Computed values

Compound, Case, Method, Remark, "Ta 4f7/2 core-level binding energy (CLBE, Fermi-level reference, aligned to one measured peak) [eV]"
structurally distorted (100)-oriented cubic TaN with a bare surface, "surface Ta atom (bonded to 5 N, and to Cl of the adsorbate; 0.6 Å below the adsorbate-free surface's top heavy atom; one of 3 alike) beside reacted InCl3 (split into Cl2In (on Ta) and Cl (on Ta)), adsorption density 0.65 nm⁻²", RPBE ΔSCF on r2SCAN+rVV10 geometries, "its lab check passed, but had no case like this; the thin slab distorts; the surface is metastable, as it has a lower form; the slab is probably too thin, so it may be 0.4 eV off; its calibration, in a metal, may not carry over; other products may be lower", 23.93